Simulation summary

compound  space group  method  result
tetragonal BeMg$_3$O$_4$  No. 121  PBEsol  elastic stiffness constant C$_{33}$ 162.5 GPa; elastic stiffness constant C$_{44}$ 94.41 GPa; Poisson's ratio (Hill) 0.318; speed of sound (longitudinal, polycrystalline) 8.616 km/s; v$_t$ (polycrystal) 4.449 km/s; elastic Debye temperature θ$_D$ 677.7 K
Al4P2BiSb  P-4m2  PBEsol  elastic stiffness constant C$_{33}$ 94.78 GPa; elastic stiffness constant C$_{44}$ 41.15 GPa; Poisson's ratio (Hill) 0.278; speed of sound (longitudinal, polycrystalline) 5.115 km/s; v$_t$ (polycrystal) 2.837 km/s; elastic Debye temperature θ$_D$ 321.8 K
tetragonal Mo$_3$Cu$_2$Al  No. 123  PBEsol  elastic stiffness constant C$_{33}$ 272.2 GPa; elastic stiffness constant C$_{44}$ 120.6 GPa; Drude plasma energy ħω_p averaged over directions 5.081 eV; in-plane Drude plasma frequency 5.921 eV; bare c-axis plasma frequency ω$_p$,c 2.708 eV; ρ$_{0λ}$ averaged over transport directions 10.24 10⁻¹⁶ Ω m²
Co4As4SeS3  R3  PBEsol  elastic stiffness constant C$_{33}$ 277.8 GPa; elastic stiffness constant C$_{44}$ 131.3 GPa; maximum phonon frequency at Γ (simulation cell) 380.7 cm-1; Poisson's ratio (Hill) 0.202; speed of sound (longitudinal, polycrystalline) 6.676 km/s; v$_t$ (polycrystal) 4.080 km/s
tetragonal CdO  No. 136  r2SCAN  elastic stiffness constant C$_{33}$ 164.3 GPa; elastic stiffness constant C$_{44}$ 15.02 GPa; Poisson's ratio (Hill) 0.437
Ba4MgZn  P4/mmm  PBEsol  elastic stiffness constant C$_{33}$ 22.43 GPa; elastic stiffness constant C$_{44}$ 11.11 GPa; Poisson's ratio (Hill) 0.203; speed of sound (longitudinal, polycrystalline) 2.609 km/s; v$_t$ (polycrystal) 1.593 km/s; elastic Debye temperature θ$_D$ 149.4 K
tetragonal MgAc$_2$O$_4$  No. 139  HSE06  elastic stiffness constant C$_{33}$ 251.4 GPa; elastic stiffness constant C$_{44}$ 81.71 GPa; Poisson's ratio (Hill) 0.257; speed of sound (longitudinal, polycrystalline) 5.331 km/s; v$_t$ (polycrystal) 3.047 km/s; elastic Debye temperature θ$_D$ 413.0 K
rhombohedral BaCaBiBr  No. 166  rev-vdW-DF2  elastic stiffness constant C$_{33}$ 37.92 GPa; elastic stiffness constant C$_{44}$ 17.43 GPa; Poisson's ratio (Hill) 0.298; speed of sound (longitudinal, polycrystalline) 3.035 km/s; v$_t$ (polycrystal) 1.629 km/s; elastic Debye temperature θ$_D$ 157.5 K
tetragonal Pb$_3$SnTe$_4$  No. 123  PBEsol  elastic stiffness constant C$_{33}$ 128.6 GPa; elastic stiffness constant C$_{44}$ 15.38 GPa; Poisson's ratio (Hill) 0.243; speed of sound (longitudinal, polycrystalline) 3.242 km/s; v$_t$ (polycrystal) 1.888 km/s; elastic Debye temperature θ$_D$ 194.6 K
Ti6LiAs2  P-62m  HSE06  elastic stiffness constant C$_{33}$ 191.1 GPa; elastic stiffness constant C$_{44}$ 102.3 GPa; Poisson's ratio (Hill) 0.232; speed of sound (longitudinal, polycrystalline) 6.922 km/s; v$_t$ (polycrystal) 4.090 km/s; elastic Debye temperature θ$_D$ 540.5 K
trigonal Ti$_2$WC$_2$Si  No. 156  PBEsol  elastic stiffness constant C$_{33}$ 390.1 GPa; elastic stiffness constant C$_{44}$ 177.9 GPa; Poisson's ratio (Hill) 0.249; speed of sound (longitudinal, polycrystalline) 7.211 km/s; v$_t$ (polycrystal) 4.169 km/s; elastic Debye temperature θ$_D$ 606.4 K
rhombohedral Ba$_2$SrSc$_4$O$_9$  No. 166  PBEsol  elastic stiffness constant C$_{33}$ 271.1 GPa; elastic stiffness constant C$_{44}$ 47.41 GPa; maximum phonon frequency at Γ (simulation cell) 741.6 cm-1; Poisson's ratio (Hill) 0.280; speed of sound (longitudinal, polycrystalline) 6.542 km/s; v$_t$ (polycrystal) 3.619 km/s
tetragonal Na$_2$SrSnTe$_4$  No. 121  PBEsol  elastic stiffness constant C$_{33}$ 47.83 GPa; elastic stiffness constant C$_{44}$ 7.44 GPa; Poisson's ratio (Hill) 0.358; speed of sound (longitudinal, polycrystalline) 2.639 km/s; v$_t$ (polycrystal) 1.242 km/s; elastic Debye temperature θ$_D$ 132.5 K
NbMoGe2  P3m1  PBEsol  elastic stiffness constant C$_{33}$ 294.8 GPa; elastic stiffness constant C$_{44}$ 152.8 GPa; Poisson's ratio (Hill) 0.377
Ta3TiCN3  P4mm  PBEsol  elastic stiffness constant C$_{33}$ 723.9 GPa; elastic stiffness constant C$_{44}$ 117.8 GPa; Poisson's ratio (Hill) 0.271; speed of sound (longitudinal, polycrystalline) 6.681 km/s; v$_t$ (polycrystal) 3.742 km/s; elastic Debye temperature θ$_D$ 569.2 K
tetragonal CaCuRuGe$_2$  No. 119  HSE06  elastic stiffness constant C$_{33}$ 151.9 GPa; elastic stiffness constant C$_{44}$ 58.16 GPa; Poisson's ratio (Hill) 0.285; speed of sound (longitudinal, polycrystalline) 4.995 km/s; v$_t$ (polycrystal) 2.739 km/s; elastic Debye temperature θ$_D$ 349.3 K
hexagonal Ba$_2$AgAuP$_2$  No. 187  PBEsol  elastic stiffness constant C$_{33}$ 82.88 GPa; elastic stiffness constant C$_{44}$ 33.33 GPa; Poisson's ratio (Hill) 0.259; speed of sound (longitudinal, polycrystalline) 3.954 km/s; v$_t$ (polycrystal) 2.257 km/s; elastic Debye temperature θ$_D$ 255.7 K
tetragonal Fr$_2$AgCl$_5$  No. 123  PBEsol  elastic stiffness constant C$_{33}$ 28.34 GPa; elastic stiffness constant C$_{44}$ 8.41 GPa; Poisson's ratio (Hill) 0.254; speed of sound (longitudinal, polycrystalline) 2.142 km/s; v$_t$ (polycrystal) 1.231 km/s; elastic Debye temperature θ$_D$ 126.2 K
Li2CuPS4  I-4  HSEsol  elastic stiffness constant C$_{33}$ 63.82 GPa; elastic stiffness constant C$_{44}$ 32.28 GPa; maximum phonon frequency at Γ (simulation cell) 546.8 cm-1; Poisson's ratio (Hill) 0.314; speed of sound (longitudinal, polycrystalline) 5.334 km/s; v$_t$ (polycrystal) 2.779 km/s
rhombohedral Cs$_2$Rb$_2$BeAs$_2$  No. 166  PBEsol  elastic stiffness constant C$_{33}$ 34.52 GPa; elastic stiffness constant C$_{44}$ 3.51 GPa; maximum phonon frequency at Γ (simulation cell) 767.9 cm-1; Poisson's ratio (Hill) 0.324; speed of sound (longitudinal, polycrystalline) 2.518 km/s; v$_t$ (polycrystal) 1.286 km/s
K2ZrF6  P-31m  PBEsol  elastic stiffness constant C$_{33}$ 40.34 GPa; elastic stiffness constant C$_{44}$ 19.88 GPa; Poisson's ratio (Hill) 0.311; speed of sound (longitudinal, polycrystalline) 4.141 km/s; v$_t$ (polycrystal) 2.169 km/s; elastic Debye temperature θ$_D$ 274.9 K
rhombohedral ZnAl$_2$TiO$_6$  No. 146  PBEsol  elastic stiffness constant C$_{33}$ 331.2 GPa; elastic stiffness constant C$_{44}$ 84.49 GPa; maximum phonon frequency at Γ (simulation cell) 702.2 cm-1; Poisson's ratio (Hill) 0.299; speed of sound (longitudinal, polycrystalline) 8.593 km/s; v$_t$ (polycrystal) 4.601 km/s
rhombohedral In$_4$GaAsBi$_4$  No. 160  PBEsol  elastic stiffness constant C$_{33}$ 69.01 GPa; elastic stiffness constant C$_{44}$ 14.60 GPa; Poisson's ratio (Hill) 0.323; speed of sound (longitudinal, polycrystalline) 2.962 km/s; v$_t$ (polycrystal) 1.514 km/s; elastic Debye temperature θ$_D$ 154.9 K
trigonal Al$_3$N$_2$P  No. 156  rev-vdW-DF2  elastic stiffness constant C$_{33}$ 309.4 GPa; elastic stiffness constant C$_{44}$ 58.55 GPa; Poisson's ratio (Hill) 0.275; Vickers hardness (empirical model) 9.919 GPa; speed of sound (longitudinal, polycrystalline) 8.582 km/s; v$_t$ (polycrystal) 4.780 km/s
tetragonal MgLiAgTiSe$_4$  No. 82  vdW-DF  elastic stiffness constant C$_{33}$ 41.39 GPa; elastic stiffness constant C$_{44}$ 13.33 GPa; maximum phonon frequency at Γ (simulation cell) 317.4 cm-1; Poisson's ratio (Hill) 0.361; speed of sound (longitudinal, polycrystalline) 3.548 km/s; v$_t$ (polycrystal) 1.655 km/s
tetragonal Mo$_3$Ru$_2$Cu  No. 123  PBEsol  elastic stiffness constant C$_{33}$ 354.9 GPa; elastic stiffness constant C$_{44}$ 152.7 GPa; Drude plasma energy ħω_p averaged over directions 7.236 eV; in-plane Drude plasma frequency 8.094 eV; bare c-axis plasma frequency ω$_p$,c 5.105 eV; ρ$_{0λ}$ averaged over transport directions 5.552 10⁻¹⁶ Ω m²
tetragonal Cs$_2$CdO$_2$  No. 139  PBEsol  elastic stiffness constant C$_{33}$ 57.44 GPa; elastic stiffness constant C$_{44}$ 7.11 GPa; Poisson's ratio (Hill) 0.338; speed of sound (longitudinal, polycrystalline) 2.713 km/s; v$_t$ (polycrystal) 1.341 km/s; elastic Debye temperature θ$_D$ 148.2 K
tetragonal NaRbK$_2$OI$_2$  No. 107  PBEsol  elastic stiffness constant C$_{33}$ 27.88 GPa; elastic stiffness constant C$_{44}$ 3.38 GPa; Poisson's ratio (Hill) 0.306; speed of sound (longitudinal, polycrystalline) 2.724 km/s; v$_t$ (polycrystal) 1.441 km/s; elastic Debye temperature θ$_D$ 148.8 K
rhombohedral barium hexafluorostannate (BaSnF6)  #166  PBEsol  elastic stiffness constant C$_{33}$ 111.5 GPa; elastic stiffness constant C$_{44}$ 17.16 GPa; Poisson's ratio (Hill) 0.320; speed of sound (longitudinal, polycrystalline) 4.074 km/s; v$_t$ (polycrystal) 2.098 km/s; elastic Debye temperature θ$_D$ 283.8 K
trigonal PtPbAsO$_6$  No. 149  HSE06  elastic stiffness constant C$_{33}$ 139.2 GPa; elastic stiffness constant C$_{44}$ 57.97 GPa; Poisson's ratio (Hill) 0.288; speed of sound (longitudinal, polycrystalline) 5.087 km/s; v$_t$ (polycrystal) 2.775 km/s; elastic Debye temperature θ$_D$ 399.4 K
MgCd2S2Se  I-4m2  PBEsol  elastic stiffness constant C$_{33}$ 65.50 GPa; elastic stiffness constant C$_{44}$ 24.82 GPa; Poisson's ratio (Hill) 0.365; speed of sound (longitudinal, polycrystalline) 4.289 km/s; v$_t$ (polycrystal) 1.975 km/s; elastic Debye temperature θ$_D$ 226.3 K
BaRhZn2  R-3m  PBEsol  elastic stiffness constant C$_{33}$ 86.92 GPa; elastic stiffness constant C$_{44}$ 9.80 GPa; Drude plasma energy ħω_p averaged over directions 4.232 eV; in-plane Drude plasma frequency 4.939 eV; bare c-axis plasma frequency ω$_p$,c 2.224 eV; ρ$_{0λ}$ averaged over transport directions 16.49 10⁻¹⁶ Ω m²